Simulation summary

| Formula | System | Method | Length of the breaking C-H bond in the transition state [angstrom] | Magnitude of the imaginary vibrational wavenumber at the saddle point, slab kept rigid [1/cm] | net Bader charge of the adsorbate at the transition state [e] | ZPE correction to the forward barrier [eV] |
|---|---|---|---|---|---|---|
| CH₃CH(CH₃)OH(ad) → CH₃CH(CH₂)OH(ad) + H(ad) on EtCp/Ir(111) (EtCp precoverage 1.9 × 10¹⁴ cm⁻²) | periodic surface cell of 1.61 square nanometres | rev-vdW-DF2 | 1.47 | 843 | 0.01 | -0.14 |